Calculated properties

| Compound | Space group | Method | Maximum on-site magnetic moment [μB] | Magnetisation μ$_{0M}$ [T] | Energy of the lowest non-ferromagnetic order relative to the ferromagnetic state [meV per magnetic atom] |
|---|---|---|---|---|---|
| MnSc$_{2}$O$_{4}$ | Fd$\bar{3}$m | r2SCAN+U | 4.12 | 0.00 | -6 |